First-principles data

ωB97M-V//r2SCAN+rVV10 gives the etch step (*Ge)(*Si)(*SiH)SiF + HF(g) + H2O(g) → (*Ge)(*SiH)SiF2 + *SiH + H2O(g) (HF breaking the Si-Si back bond, with H2O as the proton's relay; Ge in place of one of the site's Si neighbours) on dimer-reconstructed Si(100)-(2×1) surface with each dimer atom capped by one H (simulation cell with a 1.18 nm² cross-section parallel to the surface) (remark: r2SCAN+rVV10 missed its lab check on barriers; a higher saddle may lie on the way; the saddle covers only a later part of the step; the saddle covers only part of the step) a reverse activation energy from the adsorbed products of 1.85 eV.